Simulation summary

bare Ru(0001) versus amorphous HfO2 with 6.7 OH per nm², initial uptake of tetrakis(dimethylamido)titanium with no inhibitor, precursor at 10 Pa | transition-state theory on optB88-vdW//r2SCAN+rVV10 (no better than guessing on published processes) (remark: r2SCAN+rVV10 missed its lab check on sticking probabilities; first steps on ideal surfaces, not a film's selectivity; one patch of a glass that a learned potential made; this approach missed its lab check on selectivity; uptake on Ru(0001) may be too high) | log10 of the uptake rate on Ru(0001) over that on HfO2 (150 °C): 0.0 | log10 of the uptake rate on Ru(0001) over that on HfO2 (250 °C): 0.0 | log10 of the uptake rate on Ru(0001) over that on HfO2 (350 °C): 0.0